[PBEsol ΔSCF on r²SCAN geometries] diamond cubic Si, germanium-oxygen pair (Ge_Si–O_i), charge 0, atom: O with 2 Si at 1.61 Å, part of the defect (remark: such values missed their lab check; one k-point can split like atoms by about 0.3 eV): O 1s core-level shift with respect to the oxygen interstitial in the 0 charge state = 0.02 eV
[transition-state theory on HSE06-D3(BJ)//r²SCAN+rVV10] methylated a-SiO2 representing SiOCH, with surface densities of 2.8 nm⁻² for Si-CH3 and 1.4 nm⁻² for OH, reaction O-H* + Ru(tmm)(CO)3 → O-Ru(CO)3(tmm·H)* (Ru(tmm)(CO)3 = tricarbonyl(trimethylenemethane)ruthenium) at a full inhibitor layer of pivalic acid (bound by tBuCOOH + OH* → C5H9O2* + H2O; 0.7 per nm²), lateral cell area 1.45 nm², under 10 Pa of gas (remark: not checked against measurements; one patch of a glass that a learned potential made; the slab may have a lower form; with estimated vibrations): Arrhenius activation energy E_a with the adsorbed state as initial state, T = 250 °C = 1.56 eV, common logarithm of the forward reaction rate coefficient (per second, from the adsorbed state) at 250 °C = -1.9, log10 of the rate constant of the reverse reaction in s⁻¹ at 250 °C = 3.6, log10(forward TOF / s⁻¹) at 250 °C, without the back reaction = -10.3
[HISS] N_O defect in amorphous InGaZnO4 with a low mass density of 4.75 g cm⁻³, original O-site coordination: 1 Ga + 2 In at 1.83, 2.10 and 2.21 Å, respectively (remark: a learned potential made the glass; not checked against measurements, and a related check on crystals missed; a single hole may be bound too weakly; one site in one model): effective correlation energy U = 1.67 eV
[ωB97M-V//ωB97X-D3(BJ)] gas-phase dissociative ionization e⁻ + ReO3(OMe) → ReO3⁺ + OCH3 + 2 e⁻ (remark: not checked against measurements): thermochemical reaction threshold ΔE(0 K) = 14.82 eV
[rev-vdW-DF2] W(100) with one top-layer W atom replaced by P (remark: metastable, as the impurity lies lower away from the site): perpendicular height of phosphorus measured from the outermost atoms of the clean surface = -0.28 Å, P off-centering distance = 0.36 Å, minimum P–W interatomic distance = 2.53 Å, AIM atomic charge q_P = -0.84 e, maximum host-atom displacement = 0.32 Å
[scalar-relativistic PBE0] Al–Pd pair (neutral atoms, isolated), lowest-energy electronic solution found, vs. two non-interacting atoms (remark: not checked against measurements): interaction potential at an internuclear distance of 0.2 Å = 10779.1 eV, interaction potential at an internuclear distance of 0.25 Å = 6609.0 eV, interaction potential at an internuclear distance of 0.3 Å = 4343.7 eV, interaction potential at an internuclear distance of 0.35 Å = 3024.8 eV, interaction potential at an internuclear distance of 0.4 Å = 2159.7 eV, interaction potential at an internuclear distance of 0.45 Å = 1549.3 eV
[r²SCAN+rVV10] bare Mo(110) surface, C atom (in C3H9Si; bonded to 3 H and Si) of reacted SiMe3Cl (split into C3H9Si (on Mo) and Cl (on Mo)), adsorbed at a surface density of 0.89 × 10¹⁴ per cm² (remark: other products may be lower): C-H bond length (min) = 1.09 Å, largest bonded C–H distance = 1.10 Å, d_C-Si = 1.89 Å, Δz above the uppermost heavy atom of the adsorbate-free surface = 3.5 Å
[r²SCAN+rVV10//rev-vdW-DF2] the reaction MoCl5* → MoCl4* + Cl* on Si-terminated tetragonal MoSi2(112) precovered with 16.9 Si per nm², 1.24 nm² cell (remark: the same calculation in rev-vdW-DF2 missed its lab check on clean surfaces' barriers; the surface itself rearranges; the layer rearranges into a lower form than its reference; the layer has a lower arrangement that the search missed; counts from the reactant's rearranged layer; the top may be too high, as its layer is in a higher form than the reactant's): intrinsic activation energy of the surface step, from the adsorbed reactant = 0.84 eV
[LAK on r²SCAN geometries] amorphous phase of In-Ga-Zn-O with 2:1:1 cation stoichiometry, O atom (bonded to 2 In and 2 Zn; 3.09 Å from the defect) at interstitial H (charge -1; as H on metal; nearest metals Zn at 1.6 Å, In at 2.0 Å, In at 2.4 Å, Zn at 2.8 Å and Ga at 3.7 Å) (remark: such values missed their lab check; a learned potential made the glass; usually not the lowest form at this charge; includes a lasting rearrangement of the glass): ¹⁷O QCC (C_Q) = -2.26 MHz
[B2GP-PLYP-D3(BJ)//ωB97X-D3(BJ)] gaseous MnI(CO)4, name: tetracarbonyliodomanganese (remark: not checked against measurements; spin-contaminated; probably a little low, as the bonds to iodine come out too short): vertical electron affinity = 1.66 eV, vertical detachment energy of the anion = 2.32 eV
[optB88-vdW//r²SCAN+rVV10] amorphous Si3N4 with 4.3 NH2 and 4.3 NH per nm², reaction N-H* + MoOF4 → N-MoOF3* + HF at a full inhibitor layer of acetylacetone (enol) (bound by Hacac + NH2* → C5H7O2* + NH3; 3.4 per nm²), 1.16 nm² cell (remark: not checked against measurements; from a constrained structure, not a true saddle; its edge-sharing tetrahedra may be unusually reactive; one patch of a glass that a learned potential made; the slab has a lower form): transition-state energy relative to the separated reactants = 0.60 eV, surface reaction barrier starting from the adsorbed state = 1.88 eV, ΔE_TS = E_TS(with inhibitor) − E_TS(without inhibitor), best site on each surface = 1.34 eV
[r²SCAN+rVV10] hydrogenated amorphous silicon carbonitride (SiCN:H) with 39% H (modelled as Si36N22C28H54), reaction Si-C + NH3 → Si-NH2 + H-C of one molecule with one Si-C bond, mean over 3 typical bonds (remark: barely checked against measurements; the glass is a bond-switching model; probably about 0.2 eV too low, to judge by coupled cluster on molecules): reaction barrier measured from the free molecule and the empty glass = 2.92 eV, E_a (from the molecule's lowest state next to the bond) = 3.13 eV
[B2GP-PLYP-D3(BJ)//ωB97X-D3(BJ)] gas-phase dissociative ionization e⁻ + GaMe(OtBu) → Ga(OtBu) + CH3⁺ + 2 e⁻ (remark: not checked against measurements): thermochemical reaction threshold ΔE(0 K) = 10.64 eV
[RPBE//rev-vdW-DF2] adsorbed SiH3SiH2SiH2 on Si-terminated NbSi2(10-12) (remark: the same calculation in rev-vdW-DF2 missed its lab check; some starts fell apart, so it may be short-lived): E_f (vs. SiH4(g), H2(g)) = -0.43 eV
[rev-vdW-DF2] hexagonal Pd2Si(10-10) (P-62m), outer planes as cut: Pd2Si/Pd/Si/Pd at depths of 0.0/1.5/1.9/2.2 Å (remark: not checked against measurements): vacuum work function = 4.87 eV [experimental value: Pd2Si (P-62m): work function 5.1 eV (approximate mid-value of reported values)]
[LAK on r²SCAN geometries] GaAs (F-43m) with Bi replacing 3.12% of the As atoms (6.9×10²⁰ cm⁻³), neutral dopants in a periodic supercell, undoped r2SCAN lattice parameters, without SOC (remark: the same calculation in HSE06 missed its lab check): theoretical energy gap change due to doping, between the band edges of host character = -0.093 eV